Calculations on the reaction SiH3CH3(g) → SiH3* + CH3* (dissociative adsorption; the two halves go to the two atoms of one dimer) at whichever two nearby dimer atoms give the lowest path (bare Si and bare Si) on clean Si(001)-2×1 (2.36 nm² cell) with transition-state theory on rev-vdW-DF2//r²SCAN+rVV10 (remark: r2SCAN+rVV10 missed its lab check on barriers) yield a log10 of the rate of crossing the barrier in s⁻¹ (from the gas at 1 Torr, per free site, 400 °C) of -4.5, a log10 of the rate of crossing the barrier in s⁻¹ (from the gas at 1 Torr, per free site, 600 °C) of -3.1, a log10 of the rate of crossing the barrier in s⁻¹ (from the gas at 1 Torr, per free site, 800 °C) of -2.1, a log10 of the rate of crossing the barrier in s⁻¹ (from the gas at 1 Torr, per free site, 1000 °C) of -1.5, a log10 of the rate constant of crossing the barrier in s⁻¹ (from the adsorbed state, 400 °C) of 2.4 and a log10 of the rate constant of crossing the barrier in s⁻¹ (from the adsorbed state, 600 °C) of 4.6. With transition-state theory on rev-vdW-DF2//r²SCAN+rVV10, we obtain for the reaction N-H* + WF6 → N-WF5* + HF (first ligand exchange) on AlN(10-10) passivated with NH2 on Al and H on N, one on each top-layer atom (surface cell area 0.93 nm²) (remark: r2SCAN+rVV10 missed its lab check on barriers; other bonds change too) a log10 of the rate of crossing the barrier in s⁻¹ (from the gas at 1 Torr, per free site, 200 °C) of 4.0, a log10 of the rate of crossing the barrier in s⁻¹ (from the gas at 1 Torr, per free site, 300 °C) of 3.4, a log10 of the rate of crossing the barrier in s⁻¹ (from the gas at 1 Torr, per free site, 400 °C) of 3.0, a log10 of the rate constant of crossing the barrier in s⁻¹ (from the adsorbed state, 100 °C) of 4.2, a log10 of the rate constant of crossing the barrier in s⁻¹ (from the adsorbed state, 200 °C) of 6.2 and a log10 of the rate constant of crossing the barrier in s⁻¹ (from the adsorbed state, 300 °C) of 7.4. Calculations on the reaction C2H2(g) → C2H2* (addition to dangling bonds; one C atom bonds to the bare site) at a bare C atom on 4H-polytype SiC(000-1) otherwise covered by H (with an H-terminated C neighbour, 0.98 nm² supercell) with transition-state theory on r²SCAN+rVV10 (remark: this method missed its lab check on barriers) yield a log10 of the rate of crossing the barrier in s⁻¹ (from the gas at 1 Torr, per free site, 1100 °C) of 3.8, a log10 of the rate of crossing the barrier in s⁻¹ (from the gas at 1 Torr, per free site, 1350 °C) of 3.9 and a log10 of the rate of crossing the barrier in s⁻¹ (from the gas at 1 Torr, per free site, 1600 °C) of 4.0. With transition-state theory on HSE06-D3(BJ)//r²SCAN+rVV10, we obtain for the reaction O-SiMe2(NMe2)* + O3 → O-SiMe2(NMeCH2-OOOH)* (oxidant's insertion; following O-H* + SiMe2(NMe2)2 → O-SiMe2(NMe2)* + HNMe2; the grafted Si is bonded to one O of the surface) on α-cristobalite SiO2(101) with 4.9 single silanols per nm² (1.63 nm² cell) (remark: not checked against measurements; a lower path may exist; one determinant describes ozone poorly) a log10 of the rate of crossing the barrier in s⁻¹ (from the gas at 1 Torr, per free site, 100 °C) of 2.2, a log10 of the rate of crossing the barrier in s⁻¹ (from the gas at 1 Torr, per free site, 200 °C) of 2.1, a log10 of the rate of crossing the barrier in s⁻¹ (from the gas at 1 Torr, per free site, 300 °C) of 2.0 and a log10 of the rate of crossing the barrier in s⁻¹ (from the gas at 1 Torr, per free site, 400 °C) of 2.0. Calculations on the reaction SiH2Cl2(g) + H* → SiH2Cl* + HCl(g) (exchange with a surface group; the two bonds swap partners) at a surface Ge atom on Ge(110):H (surface cell area 1.36 nm²) with transition-state theory on rev-vdW-DF2//r²SCAN+rVV10 (remark: not checked against measurements) yield a log10 of the rate of crossing the barrier in s⁻¹ (from the gas at 1 Torr, per free site, 300 °C) of -13.5, a log10 of the rate of crossing the barrier in s⁻¹ (from the gas at 1 Torr, per free site, 400 °C) of -11.2, a log10 of the rate of crossing the barrier in s⁻¹ (from the gas at 1 Torr, per free site, 500 °C) of -9.4, a log10 of the rate constant of crossing the barrier in s⁻¹ (from the adsorbed state, 300 °C) of -4.6, a log10 of the rate constant of crossing the barrier in s⁻¹ (from the adsorbed state, 400 °C) of -2.1 and a log10 of the rate constant of crossing the barrier in s⁻¹ (from the adsorbed state, 500 °C) of -0.2. With transition-state theory on ωB97M-V//r²SCAN+rVV10, we obtain for the reaction O-H* + InMe3 → O-InMe2* + CH4 (first ligand exchange) on hydroxyl-covered α-Al2O3(0001) surface bearing 15.3 bridging OH groups nm⁻² (surface cell area 1.37 nm²) (remark: r2SCAN+rVV10 missed its lab check on barriers) a log10 of the rate of crossing the barrier in s⁻¹ (from the gas at 1 Torr, per free site, 200 °C) of 0.6, a log10 of the rate of crossing the barrier in s⁻¹ (from the gas at 1 Torr, per free site, 300 °C) of 0.4, a log10 of the rate of crossing the barrier in s⁻¹ (from the gas at 1 Torr, per free site, 400 °C) of 0.2, a log10 of the rate constant of crossing the barrier in s⁻¹ (from the adsorbed state, 100 °C) of -1.5, a log10 of the rate constant of crossing the barrier in s⁻¹ (from the adsorbed state, 200 °C) of 1.5 and a log10 of the rate constant of crossing the barrier in s⁻¹ (from the adsorbed state, 300 °C) of 3.5. With transition-state theory on r²SCAN+rVV10, we obtain for the reaction SiCl2(g) + H* → SiHCl2* (insertion in a surface bond) at a surface Si atom on H-covered Si(001)-2×1, with one Ge atom just under the site (2.36 nm² cell) (remark: not checked against measurements) a log10 of the rate of crossing the barrier in s⁻¹ (from the gas at 1 Torr, per free site, 400 °C) of 1.4, a log10 of the rate of crossing the barrier in s⁻¹ (from the gas at 1 Torr, per free site, 600 °C) of 1.4, a log10 of the rate of crossing the barrier in s⁻¹ (from the gas at 1 Torr, per free site, 800 °C) of 1.5, a log10 of the rate of crossing the barrier in s⁻¹ (from the gas at 1 Torr, per free site, 1000 °C) of 1.6, a log10 of the rate constant of crossing the barrier in s⁻¹ (from the adsorbed state, 400 °C) of 8.2 and a log10 of the rate constant of crossing the barrier in s⁻¹ (from the adsorbed state, 600 °C) of 9.1. With transition-state theory on ωB97M-V//r²SCAN+rVV10, we obtain for the reaction GaCl3(g) → GaCl2* + Cl* (dissociative adsorption) at the two atoms of one dimer (bare As and bare As) on clean GaAs(001)-(2×4)β2 (upper dimer, 2.55 nm² supercell) (remark: r2SCAN+rVV10 missed its lab check on barriers) a log10 of the rate of crossing the barrier in s⁻¹ (from the gas at 1 Torr, per free site, 550 °C) of -6.2, a log10 of the rate of crossing the barrier in s⁻¹ (from the gas at 1 Torr, per free site, 700 °C) of -4.8, a log10 of the rate constant of crossing the barrier in s⁻¹ (from the adsorbed state, 400 °C) of -8.5, a log10 of the rate constant of crossing the barrier in s⁻¹ (from the adsorbed state, 550 °C) of -4.5 and a log10 of the rate constant of crossing the barrier in s⁻¹ (from the adsorbed state, 700 °C) of -1.7. Calculations on the reaction N-AlMe(OiPr)* + NH3 → N-Al(NH2)(OiPr)* + CH4 (co-reactant's ligand exchange; following N-H* + AlMe2(OiPr) → N-AlMe(OiPr)* + CH4; the grafted Al is bonded to one N and two NH2 of the surface) on β-Si3N4 (0001) surface with NH2 and NH densities of 6.0 and 6.0 nm⁻², respectively (surface cell area 1.50 nm²) with transition-state theory on rev-vdW-DF2//r²SCAN+rVV10 (remark: r2SCAN+rVV10 missed its lab check on barriers; a lower path may exist) yield a log10 of the rate of crossing the barrier in s⁻¹ (from the gas at 1 Torr, per free site, 100 °C) of -6.5, a log10 of the rate of crossing the barrier in s⁻¹ (from the gas at 1 Torr, per free site, 200 °C) of -4.5, a log10 of the rate of crossing the barrier in s⁻¹ (from the gas at 1 Torr, per free site, 300 °C) of -3.1, a log10 of the rate of crossing the barrier in s⁻¹ (from the gas at 1 Torr, per free site, 400 °C) of -2.1, a log10 of the rate constant of crossing the barrier in s⁻¹ (from the adsorbed state, 100 °C) of -0.8 and a log10 of the rate constant of crossing the barrier in s⁻¹ (from the adsorbed state, 200 °C) of 2.0. With transition-state theory on RPBE//r²SCAN+rVV10, we obtain for the ligand transfer F* + Ga(CH3)3 → CH3* + GaF(CH3)2, which hands CH3 to a top Hf atom (originally bonded to 5 F and 3 O) on fluorinated m-HfO2(-111), F areal density 18.3 × 10¹⁴ cm⁻² (surface unit cell of 1.31 nm²) (remark: r2SCAN+rVV10 missed its lab check on barriers; a lower path may exist; the products lie above the transition state; the starting site has a lower form; the surface is metastable, as it has a lower form) a log10 of the rate of crossing the barrier in s⁻¹ (from the gas at 1 Torr, per free site, 150 °C) of -15.6, a log10 of the rate of crossing the barrier in s⁻¹ (from the gas at 1 Torr, per free site, 250 °C) of -12.7 and a log10 of the rate of crossing the barrier in s⁻¹ (from the gas at 1 Torr, per free site, 350 °C) of -10.8. With transition-state theory on RPBE//r²SCAN+rVV10, we obtain for the reaction SiHCl3(g) → SiHCl2* + Cl* (dissociative adsorption) at the two atoms of one dimer (bare Si and bare Si) on H-terminated Si(001)-(2×1) apart from the reaction site, with one subsurface Sn atom directly below the reaction site (surface cell area 2.36 nm²) (remark: r2SCAN+rVV10 missed its lab check on barriers) a log10 of the rate of crossing the barrier in s⁻¹ (from the gas at 1 Torr, per free site, 400 °C) of -2.8, a log10 of the rate of crossing the barrier in s⁻¹ (from the gas at 1 Torr, per free site, 600 °C) of -1.8, a log10 of the rate of crossing the barrier in s⁻¹ (from the gas at 1 Torr, per free site, 800 °C) of -1.2 and a log10 of the rate of crossing the barrier in s⁻¹ (from the gas at 1 Torr, per free site, 1000 °C) of -0.7. With transition-state theory on HSE06-D3(BJ)//r²SCAN+rVV10, we obtain for the ligand transfer O* + CCl4 → O-CCl3* + Cl*, which hands Cl to a top In atom (originally bonded to 5 O) on bare bixbyite In2O3(111) (1.78 nm² cell) (remark: not checked against measurements; a lower path may exist; the ligand ends on another atom) a log10 of the rate of crossing the barrier in s⁻¹ (from the gas at 1 Torr, per free site, 150 °C) of 1.0, a log10 of the rate of crossing the barrier in s⁻¹ (from the gas at 1 Torr, per free site, 250 °C) of 1.2, a log10 of the rate of crossing the barrier in s⁻¹ (from the gas at 1 Torr, per free site, 350 °C) of 1.4, a log10 of the rate constant of crossing the barrier in s⁻¹ (from the adsorbed state, 150 °C) of 2.5, a log10 of the rate constant of crossing the barrier in s⁻¹ (from the adsorbed state, 250 °C) of 4.6 and a log10 of the rate constant of crossing the barrier in s⁻¹ (from the adsorbed state, 350 °C) of 5.9.